Calculated properties

GGA-PBEsol gives rhombohedral InAl₄P₂Sb₃ [R3m] a K_0 of 58 GPa.
SevenNet-0 (machine-learned potential) predicts that Ti2CB [P-3m1] has a K_0 of 237 GPa.
GGA-PBEsol gives quaternary Heusler CrFeCoGe [F-43m] a K_0 of 242 GPa.
MACE-MPA-0 (machine-learned potential) gives monoclinic La₄PAsBiSb [P2/m] a K_0 of 55 GPa.
When Mg2Ge (Fm-3m) is measured, the bulk modulus is 54.6 GPa (Voigt average from measured stiffnesses). GGA-PBEsol gives antifluorite Mg₂Ge a K_0 of 53 GPa.
HSE predicts that tetragonal Cr₂Tl [I4/mmm] has a K_0 of 171 GPa.
GGA-PBEsol gives orthorhombic Al₃B₂As₅ [Imm2] a K_0 of 88 GPa.
PET-OMat-S (machine-learned potential) gives triclinic B₆AsP₃Sb₂ [P1] a K_0 of 128 GPa.